Computed values

r2SCAN run on Si3Sn [P-4m2], under biaxial strain of +0.8% in the (001) plane finished: atomic volume = 23.7 Å³/atom
PBE run on FeCoB2 [I-4m2] finished: total magnetic moment per atom = 0.40 μB per atom
PBE+D3(BJ) run on AuCuSn2 [Pnnm] finished: DOS within ~0.2 eV of EF = 0.330 states/eV per atom
RPBE run on Zr2VN [P63/mmc] finished: DOS within ~0.2 eV of EF = 0.898 states/eV per atom, spin polarization around the Fermi energy = 29.10 %, maximum local spin moment = 1.501 μB